Calculations on Ga$_2$AsN (space group Cm) with HSE yield a mixing energy relative to GaN and GaAs in the P63mc structure of 205.9 meV per atom.
With SOGGA, we obtain for Ga3AsN2 (space group Cmc21) a mixing energy relative to GaN and GaAs in the P63mc structure of 149.1 meV per atom.